Simulation summary

compound; space group; system; functional; remark; result
C2CaO4; Pmna, No. 53; holes; r²SCAN + spin-orbit coupling; The holes are so heavy that they may hop rather than move in bands, which the calculation assumes; "highest power factor over relaxation time (300 K) 3.9 ×10¹⁰ W/(m K² s); highest power factor over relaxation time (600 K) 2.8 ×10¹⁰ W/(m K² s); highest power factor over relaxation time (900 K) 2.3 ×10¹⁰ W/(m K² s)"
AgInMg2Se4; Cm, No. 8; free carriers (electrons); r²SCAN + spin-orbit coupling; The undoped crystal's own electrons and holes change the coefficient by 10 μV/K or more up to 10¹⁸ per cm³ at 900 K, and the second set's often at heavier doping and lower temperature too. Those values hang on the gap, and on giving electrons and holes the same relaxation time. r2SCAN usually makes a gap too narrow. HSE06 gives these bands a gap of 1.15 eV; "highest power factor over relaxation time (300 K) 1.5 ×10¹⁰ W/(m K² s); highest power factor over relaxation time (600 K) 4.3 ×10¹⁰ W/(m K² s); highest power factor over relaxation time (900 K) 7.8 ×10¹⁰ W/(m K² s)"
dolomite-type BaTi(BO3)2; R-3; electrons; HSE06 + spin-orbit coupling; -; "highest power factor over relaxation time (300 K) 9.4 ×10¹⁰ W/(m K² s); highest power factor over relaxation time (600 K) 17 ×10¹⁰ W/(m K² s); highest power factor over relaxation time (900 K) 25 ×10¹⁰ W/(m K² s)"
Cu2ZnGeTe4; I-42m; holes; HSE06 + spin-orbit coupling; -; "highest power factor over relaxation time (with a coefficient of at least 100 microvolt per K, 300 K) 4.3 ×10¹⁰ W/(m K² s); highest power factor over relaxation time (with a coefficient of at least 100 microvolt per K, 600 K) 14 ×10¹⁰ W/(m K² s); highest power factor over relaxation time (with a coefficient of at least 100 microvolt per K, 900 K) 31 ×10¹⁰ W/(m K² s)"
F7GeY; P2_1, No. 4; free carriers (electrons); HSE06 + spin-orbit coupling; -; "highest power factor over relaxation time (300 K) 3.5 ×10¹⁰ W/(m K² s); highest power factor over relaxation time (600 K) 8.9 ×10¹⁰ W/(m K² s); highest power factor over relaxation time (900 K) 14 ×10¹⁰ W/(m K² s)"
Al2Se2S; Imm2; holes; HSE06 + spin-orbit coupling; -; "highest power factor over relaxation time (300 K) 11 ×10¹⁰ W/(m K² s); highest power factor over relaxation time (600 K) 24 ×10¹⁰ W/(m K² s); highest power factor over relaxation time (900 K) 32 ×10¹⁰ W/(m K² s)"
Mg2InVN4; Pmn21; holes; HSE06 + spin-orbit coupling; -; "highest power factor over relaxation time (300 K) 14 ×10¹⁰ W/(m K² s); highest power factor over relaxation time (600 K) 30 ×10¹⁰ W/(m K² s); highest power factor over relaxation time (900 K) 40 ×10¹⁰ W/(m K² s)"
C4H18Cl6Hg3N2O2S2; P-1, No. 2; holes; r²SCAN + spin-orbit coupling; The holes are so heavy that they may hop rather than move in bands, which the calculation assumes; "highest power factor over relaxation time (300 K) 6.4 ×10¹⁰ W/(m K² s); highest power factor over relaxation time (600 K) 6.4 ×10¹⁰ W/(m K² s); highest power factor over relaxation time (900 K) 7.1 ×10¹⁰ W/(m K² s)"